Simulation summary

## Ga4Cu3IrSr2 (space group P-4m2, #115), neutral vacancy on the Cu sublattice (4-fold site), 30-atom cell, from the pure elements
DFT (PBEsol) results
formation energy: 0.69 eV

## Sc5CuS8 (space group F-43m), neutral He interstitial, 28-atom cell, from the pure elements
DFT (PBEsol) results
formation energy: 0.50 eV

## SnGe6 (space group P-1, #2), neutral Ge on the Sn site, 28-atom cell, Ge-rich
MS0 results
remark: doubtful: it includes the strain energy of another functional's geometry
formation energy: 0.11 eV

## Sn2Ru3Nb2 (space group R3m, #160), neutral vacancy on the Sn sublattice (13-fold site), 28-atom cell, from the pure elements
DFT (PBEsol) results
formation energy: 4.43 eV

## Cd3STe2 (space group Imm2, #44), neutral vacancy on the S sublattice, 30-atom cell, from the pure elements
DFT (PBEsol) results
formation energy: 2.50 eV

## ordered Sn0.0625Ge0.6875Si0.25 (space group P1, #1), neutral vacancy on the Si sublattice (site 2 of 4), 32-atom cell, from the pure elements
MACE-MPA-0 (machine-learned potential) results
formation energy: 2.21 eV

## Hg2SiTe4 (space group I-42m, #121), neutral vacancy on the Hg sublattice, 35-atom cell, from the pure elements
r2SCAN meta-GGA results
remark: doubtful
formation energy: 1.65 eV

## Pd3Pt4TiSi8 (space group Pm, #6), neutral Si on the Pt site (site 4 of 4), 32-atom cell, from the pure elements
PET-OMat-S (machine-learned potential) results
formation energy: 2.61 eV

## LaBaNO (space group Pmc2_1, #26), neutral F interstitial defect, 32-atom cell, from the pure elements
vdW-DF-C09 results
remark: doubtful: it includes the strain energy of another functional's geometry
formation energy: -4.87 eV

## Rh3La2MgGe4 (space group P-4m2, #115), neutral Rh on the Ge site (site 1 of 3), 30-atom cell, from the pure elements
PET-MAD-S 1.6 (machine-learned potential) results
formation energy: 1.01 eV

## Hf7TiC8 (space group C2/m), neutral Ti-on-Hf antisite (site 1 of 4), 32-atom cell, from the pure elements
r2SCAN meta-GGA results
formation energy: 0.50 eV

## Cs2TeCl4I2 (space group I4/m, #87), neutral Cl on the I site, 36-atom cell, from the pure elements
MACE-MPA-0 (machine-learned potential) results
formation energy: -0.60 eV